DFT results

compound; space group; system; expt.; theory; remark; result
BiK3Mg2O6; C2/m, no. 12; -; -; HSE06; -; formation energy per atom -1.73 eV/atom
Ba2O6RuZn; Fm-3m, no. 225; +2% uniaxial strain along [111], other dimensions held; -; HSE06; "not the ground state; doubtful: the cells may be in different spin or electronic states, so their differences needn't come from the stated change"; "largest local spin magnetic moment μ_spin 1.277 μ_B; axial stress under uniaxial loading (tensile positive) 4.296 GPa"
AlCoIrZr; F-43m, no. 216; -; -; PET-OMat-S (machine-learned potential); -; lowest ω_opt(Γ) (< 0 if imaginary) 155.7 cm-1
LiOsCl6; P-1; -; -; PBEsol; -; "speed of sound (shear waves, polycrystal) 1.705 km/s; θD^el 201.9 K"
AsInS4; I-4, no. 82; -; -; PET-OMAD-S+D3(BJ) (machine-learned potential); doubtful: it relaxed to a cell whose proportions differ from the given one's by over 8%; formation energy per atom -0.28 eV/atom
ZrIn2Al; I4/mmm; -; -; r2SCAN; -; "resistivity–mean free path product in the basal plane 17.57 10⁻¹⁶ Ω m²; ρ0 × λ (∥ c) 18.00 10⁻¹⁶ Ω m²"
10H-carborundum; P3m1, no. 156; at 8 GPa; "SiC (10H, P3m1) at ambient pressure: a = 3.08, c = 25.18 Å; SiC (4H, P63mc) at ambient pressure: density 3.2 g/cm³"; r2SCAN; -; "cell length a 3.045 Å; lattice parameter c 24.91 Å; mass density 3.330 g/cc; average nearest-neighbor distance 1.864 Å; shortest Si nearest-neighbour distance 1.863 Å; longest Si–X distance (X = first-shell neighbor) 1.873 Å"
CdCl4Cu2; P-42m, no. 111; on the lattice of Cu2ZnCl4; -; r2SCAN; without LO-TO splitting; highest Γ-point phonon frequency 293 cm-1
copper(II) metasilicate; Pmma, no. 51; -; -; HSE06+D3(BJ); not the ground state; lowest ω_opt(Γ) (< 0 if imaginary) 48.17 cm-1
CdMg2S2Te3Zn2; Cm, no. 8; -; -; SOGGA; doubtful; hole effective mass (harmonic mean over directions) 0.302 m_e
C2TiW; R3m, no. 160; -; -; LDA; -; DOS near EF (about ±0.2 eV) 0.068 states/eV per atom
Al3Si2Ti3Zn; P-62m, no. 189; on the lattice of Sc3ZnAl3Si2; -; TPSS; -; calculated energy band gap 0.00 eV
Ga2N4SnZn; I-4, no. 82; -; -; PET-OMAD-S (machine-learned potential); -; formation energy per atom -0.34 eV/atom
F3MgTl fluoroperovskite; -; -; -; r2SCAN; -; "one-third of the trace of the high-frequency dielectric tensor 3.060; orientationally averaged refractive index in the long-wavelength limit 1.749; linear birefringence (e-ray index minus o-ray index) 0.000"
InGaAl4P6; P3m1; -; -; PBEsol; -; calculated min. direct gap 1.421 eV
Cd2Pb2STe3; P3m1, no. 156; -; -; HSE06; -; me* 0.48 m_e
GaIn4Sb5; I-4, no. 82; -; -; mTASK; -; me* 0.02 m_e
Ag2In; Cmcm, no. 63; -0.75% biaxial strain in the (001) plane; -; PBEsol; "doubtful: the k-mesh, or the interpolation on it, may be too coarse; without LO-TO splitting"; highest Γ-point phonon frequency 166 cm-1
Sc3SiTe2; Immm, no. 71; -; -; rev-vdW-DF2; -; lowest ω_opt(Γ) (< 0 if imaginary) 68.87 cm-1
In5GaAs2Sb4; C2; +3% biaxial strain in the (001) plane; -; r2SCAN; -; "cell length a 14.62 Å; b-axis lattice constant 6.516 Å; lattice parameter c 8.842 Å; mass density 5.388 g/cc; average nearest-neighbor distance 2.690 Å; shortest As nearest-neighbour distance 2.552 Å"
AgO2Sr; C2/m, no. 12; -1.2% uniaxial strain along [001]; -; PBEsol; -; "strain energy 0.609 meV atom⁻¹; axial stress under uniaxial loading (tensile positive) -1.075 GPa"
titanium(II) selenide; P-6m2, no. 187; -; -; PBEsol+SOC; -; calculated energy band gap 0.00 eV
CuGaPt2; I4/mmm, no. 139; -; -; PBEsol; -; volume 13.8 Å3/atom
Au2MgSe4Si; Pmn21, no. 31; -; -; PET-MAD-S 1.6 (machine-learned potential); -; lowest ω_opt(Γ) (< 0 if imaginary) 32.30 cm-1
Ba2O5RbTa; Immm, no. 71; -; -; PET-OMat-S (machine-learned potential); -; bulk modulus B 80 GPa
yavapaiite-type BaGeO8P2; -; -; -; PBEsol; -; calculated min. direct gap 4.523 eV
AuRbS; Cmcm, no. 63; -; -; PBEsol; -; lowest ω_opt(Γ) (< 0 if imaginary) 31.26 cm-1
As2BeRb4; R-3m, no. 166; -; -; r2SCAN; -; hole effective mass (harmonic mean over directions) 1.935 m_e
Lu3InC2F4; Cm; -; -; PBEsol; -; me* 0.49 m_e
AuBaCaSb; F-43m, no. 216; -; -; PET-OMAD-S (machine-learned potential); -; bulk modulus B 41 GPa
Al2GeN4Zn; Pm, no. 6; on the lattice of ZnAl2SnN4; -; QSGW; -; calculated min. direct gap 3.557 eV
KRbAuBr3Cl; Pm; -; -; SevenNet-l3i5 (machine-learned potential); -; lowest ω_opt(Γ) (< 0 if imaginary) 33.40 cm-1